Calculated properties

Ra3SeF4 (R-3m) / r2SCANh / computed E_g 3.58 eV
Rb2KBiF6 (Fm-3m) / HSE / computed E_g 6.13 eV
SrSc2F8 (C2/m) / HSE / computed E_g 8.10 eV
ordered Mg2.5Zn0.5As2 (Pm) / HSE / computed E_g 1.11 eV
RbCaAlF6 (F-43m) / r2SCAN0 / computed E_g 10.86 eV
Ba2HoCu3O6 (P4/mmm) / HSE (remark: 4f levels left out) / computed E_g 2.37 eV
Pb2BrF3 (P-3m1) / HSE / computed E_g 5.02 eV
Ca3O(CN2)2 (P-3m1) / r²SCAN / computed E_g 4.08 eV